Computed values

r2SCAN+rVV10 gives a (100)-oriented surface of orthorhombic TaFeSi (Pnma) (9.2 Å thick film) a WF of 4.86 eV.